Simulation summary

crystal	symmetry	system	method	remark	result
a shorted capacitor of polar (Pca21) ZrO2 (111) between Ru(0001) electrodes	-	6 cation planes thick, hcp Ru strained to fit the film, abrupt single-domain model, polarization counted from cubic fluorite, with 1/2 O added for each outermost cation at its top interface, at the bottom electrode	RPBE on r2SCAN+rVV10 geometries	the same calculation in r2SCAN+rVV10 missed its lab check; includes any change in the interface's bonding	change in electron Schottky barrier height on polarization reversal (P away from minus toward the electrode) -0.18 eV
hafnium carbide HfC	Fm-3m	interstitial Fe diffusion	PBEsol on r2SCAN geometries	-	μ(Fe) at the transition state 0.73 μ_B